DFT results

| Compound | Symmetry | Functional | Result |
|---|---|---|---|
| CuIrS4 | P21/c | DFT-r2SCAN | states at Fermi level with spin-orbit coupling 0.19 per eV per atom; cohesive energy with spin-orbit coupling 4.00 eV/atom |
| K2Pt3PuO12 | R-3m | DFT-r2SCAN | states at Fermi level with spin-orbit coupling 0.15 per eV per atom |